Formula  Symmetry  Theory  Density [g/cm^3]  Decomposition energy (negative if stable) [meV per atom]  Cohesive energy [eV atom⁻¹]  Total density of states (TDOS) at E<sub>F</sub> [per eV per atom]
Cu3Mn2O6  C2/m  r2SCAN+rVV10  5.92  95  4.64  0.23